DFT results

Formula & Space group & System & Theory & MLIP work of adhesion Wad with Zn(0001) (MLIP-relaxed structure, no DFT relaxation) [J m-2] \\
\hline
TaWCo6 & No. 187 & partner: Zn(0001) & a learned potential, on a structure that it relaxed and DFT didn't & 3.34 \\